1. (1 0 0) tetragonal Tl₂MnSnTe₄ surface (space group I-42m, no. 121), 8.4 Å thick film: DFT (PBEsol) (remark: not the ground state) conduction band minimum below the vacuum level 4.54 eV